| Crystal | Symmetry | Method | Calculated band gap [eV] |
|---|---|---|---|
| AgHg2GaSeS3 | Cm | HSE | 1.0 |